Crystal	Space group	Case	Theory	Remark	Result
Pb2MgSe2Te	P-3m1, #164	uniaxial strain ε = +0.8% along [0001]	PBE	-	directionally averaged hole effective mass (harmonic mean) 0.226 mₑ; E(ε) − E(0) 0.268 meV atom⁻¹; uniaxial normal stress (compression negative) 0.418 GPa
HgZnSiSe4	I-4, #82	-	PBE	-	directionally averaged hole effective mass (harmonic mean) 0.789 mₑ; G_VRH 16.88 GPa; Hill-averaged Young's modulus 42.94 GPa; C11 47.39 GPa; C12 17.78 GPa
AlBN2	Pmm2	at 2 GPa	r2SCAN+D3(BJ)	doubtful	directionally averaged hole effective mass (harmonic mean) 1.094 mₑ
KAsO2	R-3m, #166	-	rev-vdW-DF2	-	directionally averaged hole effective mass (harmonic mean) 1.957 mₑ
ordered BaZr0.5Ti0.5O3	P4/mmm, #123	P = 4 GPa	PBE+U	doubtful	directionally averaged hole effective mass (harmonic mean) 1.236 mₑ
KScZr2O6	Pmm2, #25	-	r²SCAN	doubtful	directionally averaged hole effective mass (harmonic mean) 2.420 mₑ
HfSnSi2O8	I-4m2	-	PBE	-	directionally averaged hole effective mass (harmonic mean) 2.218 mₑ
alpha-BeCl2	Ibam, #72	+3.6% (001) biaxial strain	rVV10	-	directionally averaged hole effective mass (harmonic mean) 3.183 mₑ; E(ε) − E(0) 3.312 meV atom⁻¹; mean in-plane stress σ_∥ (positive = tensile) 0.739 GPa
Al3As2Sb	I-4m2	-1.5% uniaxial strain along [001]	AM05	-	directionally averaged hole effective mass (harmonic mean) 0.211 mₑ; E(ε) − E(0) 1.115 meV atom⁻¹; uniaxial normal stress (compression negative) -0.917 GPa
Y2CdP2Br2	R3m, #160	-	LDA	doubtful: the gap is so narrow that the bands may be inverted	directionally averaged hole effective mass (harmonic mean) 1.585 mₑ
ordered Ge0.25Si0.75O2	C2, #5	+1% (001) biaxial strain	PBEsol	-	directionally averaged hole effective mass (harmonic mean) 2.384 mₑ; E(ε) − E(0) 0.219 meV atom⁻¹; mean in-plane stress σ_∥ (positive = tensile) 0.513 GPa
Sb2O2ClBr	-	sheet, +1.2% uniaxial strain in its plane, at right angles to a shortest lattice vector	LDA	-	directionally averaged hole effective mass (harmonic mean) 0.631 mₑ
Pb6S3SeTe2	P3m1	-	PBEsol	-	directionally averaged hole effective mass (harmonic mean) 0.305 mₑ
Cs3ZnCl5	I4/mcm, #140	uniaxial strain ε = -3% along [110]	PBEsol	doubtful	directionally averaged hole effective mass (harmonic mean) 1.931 mₑ
Mg3Y2P4	P-43m, #215	-	mBJ	-	directionally averaged hole effective mass (harmonic mean) 0.709 mₑ
SrTiO3	P6_3/mmc, #194	+2.4% (0001) biaxial strain	PBEsol	doubtful	directionally averaged hole effective mass (harmonic mean) 1.397 mₑ